According to RPBE//rev-vdW-DF2, the surface reaction cyclo[C(C(C)(CH₃))CHCHC(CO)CHCH](a) → cyclo[C(C(C)(CH₂))CHCHC(CO)CHCH](a) + H(a) on the Ru(101̄1) facet has an activation barrier from the adsorbed reactant of 0.94 eV.